HSE run on SrAg2SiS3Se (P1) finished: volume = 23 Å³/atom